DFT results

When CeVO4 in I41/amd is calculated with r2SCANh, the ΔE_f is -3.32 eV/atom.
We ran optB88-vdW on 1T-Se2Zr in #164 and found that its ΔE_f is -1.40 eV/atom.
When L12 In3Yb is calculated with MS2, the ΔE_f is -0.43 eV/atom.
Measurements on O3Ti2 (R-3c) find a formation enthalpy of -367 kcal/mol (298 K). We ran PET-OMATPES (a learned potential that was trained on r2SCAN), at its own relaxed structure and not DFT's on corundum-type O3Ti2 and found that its ΔE_f is -3.15 eV/atom.